First-principles data

crystal & theory & remark & result \\
\hline
a single Pd adatom on bare monoclinic HfO2(-111) & r2SCAN+rVV10 & - & distance to the nearest O atom (at the easiest hop's saddle) 2.05 Å; height above the clean surface's outermost atom (at the easiest hop's saddle) 1.39 Å; Bader charge (at the easiest hop's saddle) 0.02 e; magnitude of its Hirshfeld spin moment (at the easiest hop's saddle) 0.00 μB \\
lone Nb adatom on TiN(111) with O filling all the sites that the next N layer would occupy & r2SCAN+rVV10 & an idealized termination & distance to the nearest O atom (at its lowest site) 2.00 Å; height above the clean surface's outermost atom (at its lowest site) 1.01 Å; Bader charge (at its lowest site) 1.42 e; magnitude of its Hirshfeld spin moment (at its lowest site) 0.00 μB \\
single ruthenium adatom on the (111) surface of iridium with quarter-monolayer oxygen coverage & r2SCAN+rVV10 & a lower site may have been missed; the adatom is metastable, as it's lower once it enters or rearranges the surface; the added element's arrangement is assumed & distance to the nearest O atom (at its lowest site) 1.79 Å; height above the clean surface's outermost atom (at its lowest site) 0.89 Å; Bader charge (at its lowest site) 1.43 e; magnitude of its Hirshfeld spin moment (at its lowest site) 0.00 μB \\